CaLa2Bi2 (space group P4/mbm) by r2SCAN+rVV10 => plasma frequency 1.37 eV, rms Fermi velocity 2.94 ×10⁵ m/s, resistivity times mean free path 80.6 ×10⁻¹⁶ Ω m², lowest plasma frequency 1.15 eV, highest plasma frequency 1.47 eV, resistivity times mean free path along best axis 68.7 ×10⁻¹⁶ Ω m²
ordered Hf3In0.8Al0.2 (space group P4/mmm) by r2SCAN meta-GGA => plasma frequency 3.09 eV, rms Fermi velocity 3.24 ×10⁵ m/s, resistivity times mean free path 17.6 ×10⁻¹⁶ Ω m², lowest plasma frequency 2.95 eV, highest plasma frequency 3.16 eV, resistivity times mean free path along best axis 16.6 ×10⁻¹⁶ Ω m²
K3U3GeS8 (space group R-3m) by r2SCAN+rVV10 => plasma frequency 1.31 eV, rms Fermi velocity 2.65 ×10⁵ m/s, resistivity times mean free path 78.8 ×10⁻¹⁶ Ω m², lowest plasma frequency 0.08 eV, highest plasma frequency 1.60 eV, resistivity times mean free path along best axis 52.6 ×10⁻¹⁶ Ω m²
Tb2Pd2Pb (space group P4/mbm) by r2SCAN meta-GGA => plasma frequency 4.25 eV, rms Fermi velocity 5.59 ×10⁵ m/s, resistivity times mean free path 16.5 ×10⁻¹⁶ Ω m², lowest plasma frequency 3.66 eV, highest plasma frequency 5.23 eV, resistivity times mean free path along best axis 12.6 ×10⁻¹⁶ Ω m²
TaNb4V (space group P4/mmm) by r2SCAN meta-GGA => plasma frequency 5.48 eV, rms Fermi velocity 4.06 ×10⁵ m/s, resistivity times mean free path 7.36 ×10⁻¹⁶ Ω m², lowest plasma frequency 4.25 eV, highest plasma frequency 6.00 eV, resistivity times mean free path along best axis 6.08 ×10⁻¹⁶ Ω m²
Sc6PdAl5 (space group Cmmm) by r2SCAN meta-GGA => plasma frequency 2.64 eV, rms Fermi velocity 2.90 ×10⁵ m/s, resistivity times mean free path 22.7 ×10⁻¹⁶ Ω m², lowest plasma frequency 2.03 eV, highest plasma frequency 3.13 eV, resistivity times mean free path along best axis 16.1 ×10⁻¹⁶ Ω m²
SrCoGa (space group P4/nmm) by r2SCAN+rVV10 => plasma frequency 2.66 eV, rms Fermi velocity 2.87 ×10⁵ m/s, resistivity times mean free path 21.8 ×10⁻¹⁶ Ω m², lowest plasma frequency 2.13 eV, highest plasma frequency 2.89 eV, resistivity times mean free path along best axis 18.2 ×10⁻¹⁶ Ω m²
Ti2MnRu (space group Fm-3m) by r2SCAN meta-GGA => plasma frequency 5.21 eV, rms Fermi velocity 4.76 ×10⁵ m/s, resistivity times mean free path 10.0 ×10⁻¹⁶ Ω m², spin polarisation of current -23 %
SrMgAu2Ga (space group I-4m2) by r2SCAN meta-GGA => plasma frequency 5.39 eV, rms Fermi velocity 7.04 ×10⁵ m/s, resistivity times mean free path 12.9 ×10⁻¹⁶ Ω m², lowest plasma frequency 4.54 eV, highest plasma frequency 5.77 eV, resistivity times mean free path along best axis 10.9 ×10⁻¹⁶ Ω m²
Y4RuZn (space group C2/c) by r2SCAN meta-GGA => plasma frequency 1.96 eV, rms Fermi velocity 2.26 ×10⁵ m/s, resistivity times mean free path 31.7 ×10⁻¹⁶ Ω m², lowest plasma frequency 1.81 eV, highest plasma frequency 2.12 eV, resistivity times mean free path along best axis 28.2 ×10⁻¹⁶ Ω m²
Pt6BBi2 (space group C2/m) by r2SCAN meta-GGA => plasma frequency 3.32 eV, rms Fermi velocity 4.20 ×10⁵ m/s, resistivity times mean free path 21.1 ×10⁻¹⁶ Ω m², lowest plasma frequency 3.17 eV, highest plasma frequency 3.51 eV, resistivity times mean free path along best axis 18.8 ×10⁻¹⁶ Ω m²
MoPt2 (space group I4/mmm) by r2SCAN meta-GGA => plasma frequency 6.86 eV, rms Fermi velocity 6.47 ×10⁵ m/s, resistivity times mean free path 7.36 ×10⁻¹⁶ Ω m², lowest plasma frequency 4.78 eV, highest plasma frequency 7.69 eV, resistivity times mean free path along best axis 5.93 ×10⁻¹⁶ Ω m²
Cu3Ga4 (space group C2/m) by r2SCAN meta-GGA => plasma frequency 7.43 eV, rms Fermi velocity 9.73 ×10⁵ m/s, resistivity times mean free path 9.34 ×10⁻¹⁶ Ω m², lowest plasma frequency 6.30 eV, highest plasma frequency 8.06 eV, resistivity times mean free path along best axis 8.28 ×10⁻¹⁶ Ω m²
La2AuGa4Al3 (space group P-4m2) by r2SCAN meta-GGA => plasma frequency 3.18 eV, rms Fermi velocity 5.84 ×10⁵ m/s, resistivity times mean free path 31.5 ×10⁻¹⁶ Ω m², lowest plasma frequency 1.87 eV, highest plasma frequency 3.67 eV, resistivity times mean free path along best axis 24.9 ×10⁻¹⁶ Ω m²
LuHCl (space group R-3m) by r2SCAN+rVV10 => plasma frequency 1.64 eV, rms Fermi velocity 3.32 ×10⁵ m/s, resistivity times mean free path 74.2 ×10⁻¹⁶ Ω m², lowest plasma frequency 0.41 eV, highest plasma frequency 1.98 eV, resistivity times mean free path along best axis 52.1 ×10⁻¹⁶ Ω m²
Pt5AlSn (space group P4/mmm) by r2SCAN meta-GGA => plasma frequency 4.36 eV, rms Fermi velocity 5.31 ×10⁵ m/s, resistivity times mean free path 16.5 ×10⁻¹⁶ Ω m², lowest plasma frequency 4.08 eV, highest plasma frequency 4.50 eV, resistivity times mean free path along best axis 14.6 ×10⁻¹⁶ Ω m²
CrFe2Ni6 (space group Fmmm) by r2SCAN meta-GGA => plasma frequency 4.25 eV, rms Fermi velocity 3.18 ×10⁵ m/s, resistivity times mean free path 11.5 ×10⁻¹⁶ Ω m², lowest plasma frequency 4.01 eV, highest plasma frequency 4.59 eV, resistivity times mean free path along best axis 9.40 ×10⁻¹⁶ Ω m²
Pt8Ga2Sb (space group C2/m) by r2SCAN meta-GGA => plasma frequency 4.36 eV, rms Fermi velocity 5.03 ×10⁵ m/s, resistivity times mean free path 14.6 ×10⁻¹⁶ Ω m², lowest plasma frequency 4.03 eV, highest plasma frequency 4.88 eV, resistivity times mean free path along best axis 12.3 ×10⁻¹⁶ Ω m²
ZrNiSi2 (space group Immm) by r2SCAN meta-GGA => plasma frequency 2.42 eV, rms Fermi velocity 3.43 ×10⁵ m/s, resistivity times mean free path 31.9 ×10⁻¹⁶ Ω m², lowest plasma frequency 1.86 eV, highest plasma frequency 2.86 eV, resistivity times mean free path along best axis 23.2 ×10⁻¹⁶ Ω m²
Ni2MnSe4 (space group C2/m) by r2SCAN meta-GGA => plasma frequency 2.40 eV, rms Fermi velocity 2.89 ×10⁵ m/s, resistivity times mean free path 26.4 ×10⁻¹⁶ Ω m², lowest plasma frequency 1.96 eV, highest plasma frequency 2.72 eV, resistivity times mean free path along best axis 20.5 ×10⁻¹⁶ Ω m²
La6AuTe2 (space group P-62m) by r2SCAN+rVV10 => plasma frequency 2.09 eV, rms Fermi velocity 2.56 ×10⁵ m/s, resistivity times mean free path 31.7 ×10⁻¹⁶ Ω m², lowest plasma frequency 1.66 eV, highest plasma frequency 2.76 eV, resistivity times mean free path along best axis 19.2 ×10⁻¹⁶ Ω m²
PtCu14Au (space group Amm2) by r2SCAN meta-GGA => plasma frequency 6.41 eV, rms Fermi velocity 7.90 ×10⁵ m/s, resistivity times mean free path 10.1 ×10⁻¹⁶ Ω m², lowest plasma frequency 5.76 eV, highest plasma frequency 7.01 eV, resistivity times mean free path along best axis 9.01 ×10⁻¹⁶ Ω m²
Y2ScRu5B2 (space group P4/mbm) by r2SCAN meta-GGA => plasma frequency 3.64 eV, rms Fermi velocity 2.95 ×10⁵ m/s, resistivity times mean free path 13.5 ×10⁻¹⁶ Ω m², lowest plasma frequency 2.57 eV, highest plasma frequency 5.15 eV, resistivity times mean free path along best axis 7.68 ×10⁻¹⁶ Ω m²
(O2)Bi2F7 (space group C2/m) by r2SCAN+rVV10 => plasma frequency 0.82 eV, rms Fermi velocity 1.05 ×10⁵ m/s, resistivity times mean free path 102 ×10⁻¹⁶ Ω m², lowest plasma frequency 0.35 eV, highest plasma frequency 1.03 eV, resistivity times mean free path along best axis 72.4 ×10⁻¹⁶ Ω m²
CaLa2YCo (space group P4/mmm) by r2SCAN meta-GGA => plasma frequency 3.01 eV, rms Fermi velocity 3.05 ×10⁵ m/s, resistivity times mean free path 18.1 ×10⁻¹⁶ Ω m², lowest plasma frequency 2.95 eV, highest plasma frequency 3.14 eV, resistivity times mean free path along best axis 16.1 ×10⁻¹⁶ Ω m²
SrAuAl (space group P213) by r2SCAN meta-GGA => plasma frequency 2.52 eV, rms Fermi velocity 5.32 ×10⁵ m/s, resistivity times mean free path 44.0 ×10⁻¹⁶ Ω m²
Y2AuGa2 (space group C2/m) by r2SCAN meta-GGA => plasma frequency 2.81 eV, rms Fermi velocity 4.13 ×10⁵ m/s, resistivity times mean free path 27.3 ×10⁻¹⁶ Ω m², lowest plasma frequency 2.06 eV, highest plasma frequency 3.60 eV, resistivity times mean free path along best axis 17.9 ×10⁻¹⁶ Ω m²
Mg2NbRh4In (space group P4/mmm) by r2SCAN meta-GGA => plasma frequency 3.47 eV, rms Fermi velocity 5.46 ×10⁵ m/s, resistivity times mean free path 23.9 ×10⁻¹⁶ Ω m², lowest plasma frequency 3.17 eV, highest plasma frequency 4.00 eV, resistivity times mean free path along best axis 17.4 ×10⁻¹⁶ Ω m²
CaCu4P2 (space group P42/mnm) by r2SCAN meta-GGA => plasma frequency 3.04 eV, rms Fermi velocity 5.52 ×10⁵ m/s, resistivity times mean free path 31.0 ×10⁻¹⁶ Ω m², lowest plasma frequency 2.47 eV, highest plasma frequency 3.94 eV, resistivity times mean free path along best axis 18.9 ×10⁻¹⁶ Ω m²
HfCu3Zn (space group P21/m) by r2SCAN meta-GGA => plasma frequency 4.15 eV, rms Fermi velocity 4.74 ×10⁵ m/s, resistivity times mean free path 14.6 ×10⁻¹⁶ Ω m², lowest plasma frequency 2.92 eV, highest plasma frequency 5.00 eV, resistivity times mean free path along best axis 10.4 ×10⁻¹⁶ Ω m²
Sc5Rh4Pd (space group P4/mmm) by r2SCAN meta-GGA => plasma frequency 4.27 eV, rms Fermi velocity 5.34 ×10⁵ m/s, resistivity times mean free path 16.2 ×10⁻¹⁶ Ω m², lowest plasma frequency 3.27 eV, highest plasma frequency 5.77 eV, resistivity times mean free path along best axis 9.56 ×10⁻¹⁶ Ω m²
CrPa8S17 (space group C2/m) by r2SCAN meta-GGA => plasma frequency 0.54 eV, rms Fermi velocity 0.77 ×10⁵ m/s, resistivity times mean free path 143 ×10⁻¹⁶ Ω m², lowest plasma frequency 0.36 eV, highest plasma frequency 0.76 eV, resistivity times mean free path along best axis 77.5 ×10⁻¹⁶ Ω m²